[PET-MAD-S 1.6 (machine-learned potential)] BaGa2Se4 (Cccm): enthalpy of formation = -1.3 eV/atom
[DFT-r2SCAN] ScSbO4 (P2_1/c): enthalpy of formation = -2.6 eV/atom
[DFT (LDA)] SnS (P4/nmm) (remark: doubtful: it includes the strain energy of another functional's geometry): enthalpy of formation = -0.5 eV/atom; vs measured: SnS (Pnma): formation enthalpy = -0.518 eV/atom (298 K)
[r2SCAN+SOC] V3Ag2 (I4/mmm) (remark: doubtful: it includes the strain energy of another functional's geometry): enthalpy of formation = 0.2 eV/atom